{"compound": "Ga5AlP4As2", "space_group": "P3m1", "system": "uniaxially strained by -0.8% along [11-20]", "method": "WC", "remark": "doubtful: the result may have an error that comes from the set-up or the analysis", "electron effective mass m* [m0]": 0.22}
{"compound": "CdZn3O4", "space_group": "Cm", "system": "uniaxially strained by +1% along [100]", "method": "GLLB-SC", "electron effective mass m* [m0]": 0.20}
{"compound": "manganese(II) oxide (MnO)", "space_group": "R-3m", "system": "uniaxially strained by -1% along [11-20]", "method": "SCAN", "electron effective mass m* [m0]": 0.33}
{"compound": "BST50 (BaSrTi2O6)", "space_group": "Fm-3m", "method": "PBE", "electron effective mass m* [m0]": 0.56}
{"compound": "lithium metaborate (LiBO2)", "space_group": "P21/c", "method": "PBE", "electron effective mass m* [m0]": 0.63}
{"compound": "Sr2ZrSnO6", "space_group": "P4/m", "method": "PW91", "electron effective mass m* [m0]": 0.44}
{"compound": "2H-silver aluminate", "system": "under biaxial strain of +1.5% in the (0001) plane", "method": "PBEsol+D3(BJ)", "electron effective mass m* [m0]": 0.50}
{"compound": "PZT 60/40 (Pb5Zr3Ti2O15)", "space_group": "R3m", "system": "under biaxial strain of +1.2% in the (0001) plane", "method": "PBE", "electron effective mass m* [m0]": 1.12}
{"compound": "Pb3Sn3WO12", "space_group": "R3", "method": "LDA", "remark": "doubtful", "electron effective mass m* [m0]": 1.75}
{"compound": "Ta2O5", "space_group": "Pmmn", "system": "+1% biaxial strain in the (100) plane, other dimensions held", "method": "PBE", "electron effective mass m* [m0]": 0.48}
{"compound": "W3MoSe8", "space_group": "Pmm2", "system": "under biaxial strain of +1.5% in the (010) plane", "method": "GFN1-xTB (tight binding)", "remark": "doubtful", "electron effective mass m* [m0]": 0.96}
{"compound": "Cd4Zn2SSe5", "space_group": "P3m1", "system": "under biaxial strain of -0.5% in the (0001) plane", "method": "LAK", "electron effective mass m* [m0]": 0.14}
{"compound": "rock salt thallium chloride", "method": "PBE", "electron effective mass m* [m0]": 0.37, "experiment": "TlCl (CsCl structure, Pm-3m): electron mass 0.56 m_e (polaron mass, R point)"}
{"compound": "Ba2SrTi3O9", "space_group": "Amm2", "system": "under biaxial strain of -1.5% in the (001) plane", "method": "PBE", "electron effective mass m* [m0]": 0.60}
{"compound": "MgHfSi2O7", "space_group": "C2", "system": "(010) biaxial strain, ε∥ = +2.4%, ε⊥ = 0", "method": "r2SCAN+D3(BJ)-ATM", "electron effective mass m* [m0]": 0.61}
{"compound": "Ca4GeN4", "space_group": "P21/c", "system": "under biaxial strain of +1.5% in the (010) plane", "method": "r2SCAN+D3(BJ)-ATM", "electron effective mass m* [m0]": 0.37}
{"compound": "HfZrSi2S8", "space_group": "I-4m2", "method": "r²SCAN", "electron effective mass m* [m0]": 0.37}
{"compound": "lead tellurite (PbTeO3)", "space_group": "P21/m", "system": "+2% uniaxial deformation along [010], cell otherwise fixed", "method": "r2SCAN+rVV10", "electron effective mass m* [m0]": 1.64}
{"compound": "Cu2GaAlTe4", "space_group": "I-4", "system": "-1.2% uniaxial strain along [100]", "method": "PBE", "electron effective mass m* [m0]": 0.06}
{"compound": "titanium orthosilicate (TiSiO4)", "space_group": "Cmmm", "method": "LAK", "electron effective mass m* [m0]": 0.95}
{"compound": "ScGaAl2N4", "space_group": "Pm", "method": "r²SCAN", "electron effective mass m* [m0]": 0.33}
{"compound": "MgZnO2", "space_group": "P3m1", "system": "under biaxial strain of +0.8% in the (0001) plane", "method": "PBE", "electron effective mass m* [m0]": 0.27}
{"compound": "SiGe", "space_group": "P21/m", "method": "GFN1-xTB (tight binding)", "remark": "doubtful", "electron effective mass m* [m0]": 0.31}
{"compound": "W2MoS6", "system": "2D slab, biaxial in-plane strain ε = -1%", "method": "PBE", "electron effective mass m* [m0]": 0.44}